First-principles data

Crystal	Space group	Method	Result
tetragonal Cu2 O4 Sb2 Se2 Zr1	I4/mmm	DFT-HSE06	calculated VBM–CBM gap 0.45 eV
hexagonal hafnium manganese germanide (HfMn$_{6}$Ge$_{6}$)	P6/mmm	DFT-r2SCAN	magnitude of the Mn quadrupole coupling constant 39.6 MHz; max. NQR freq. (Mn) 11.6 MHz
Ag3TaI2F6	C2/m	r²SCAN + spin-orbit coupling	spin splitting of the valence band 0.00 meV; valence-band spin-splitting strength α$_{v}$ 0.00 eV Å; conduction-electron spin splitting 0.00 meV; conduction-band spin-splitting coefficient α 0.00 eV Å
La3Mg3Pt2Au	P-62m	DFT-r2SCAN	magnitude of the Mg quadrupole coupling constant 2.74 MHz; max. NQR freq. (Mg) 0.770 MHz